Computed values

When B2Al2NAs2P (space group P1) is calculated with GGA-PBEsol, the cell volume per atom is 14.1 Å3/atom.